Computed values

Q: What does GFN1-xTB (tight binding) give for AlB3P4 [Cm] ((010) biaxial strain, ε = -0.8%)?
A: The V/N is 14 A^3/atom.

Q: What does DFT-PBEsol give for CsK2Au3Br6 [C2/m]?
A: The average distance from Cs to its 6 nearest neighbors is 3.604 Å.

Q: What does MACE-MPA-0 (machine-learned potential) give for TiZrCu2 [P4mm] (on the lattice of HfZrCu2) (remark: without LO-TO splitting)?
A: The highest phonon wavenumber at q = 0 (without LO–TO splitting) is 223 cm^-1.

Task: estimate the DFT-PBEsol result for La4CdNiO4 [Cmmm].
Answer: V/N 21 A^3/atom

Task: estimate the rSCAN result for SrPdH2 [R-3m].
Answer: calculated min. direct gap 1.019 eV

Q: What does DFT (r2SCAN) give for 4H-elemental silver [P6_3/mmc] ((0001) biaxial strain, ε = +1%)?
A: The relative change in the (0001) interplanar spacing is -0.809 %.

Q: What does GW (G0W0 from HSE06) give for strontium dioxide [Cmcm] ([001] axis strained uniaxially by +1.5%)?
A: The calculated min. direct gap is 6.248 eV.

Task: estimate the MACE-MPA-0 (machine-learned potential) result for SrLuAgSe3 [Cmcm].
Answer: ΔHf -1.5 eV atom⁻¹

Q: What does r2SCAN+SOC give for Nb8Ni3Ru [C2/m] ((001) biaxial strain, ε = -3%)?
A: The V/N is 15 A^3/atom.

Task: estimate the DFT (r2SCAN) result for Ba3SrTa2O9 [P-3m1] ((10-10) biaxial strain, ε = +1.2%).
Answer: calculated min. direct gap 4.037 eV

Q: What does DFT-PBEsol give for SnSi7 [P3m1] (-0.8% uniaxial strain along [1-100])?
A: The V/N is 21 A^3/atom.

Task: estimate the DFT (r2SCAN) result for InGa2AlN2As2 [Pm] (at 4 GPa).
Answer: density of states within about 0.2 eV of the Fermi energy 0.119 states/eV per atom

Q: What does rev-vdW-DF2 give for As4S7 [P-1] (remark: doubtful: it includes the strain energy of another functional's geometry)?
A: The ΔHf is 0.0 eV atom⁻¹.

Task: estimate the DFT-PBEsol result for copper aluminum sulfide [P6_3/mmc].
Answer: ΔHf -0.7 eV atom⁻¹

Q: What does PET-OMat-S (machine-learned potential) give for Ta3VPd4 [I4mm]?
A: The V/N is 16 A^3/atom.

Task: estimate the DFT-PBEsol result for CuAl6 [C2/m].
Answer: V/N 15 A^3/atom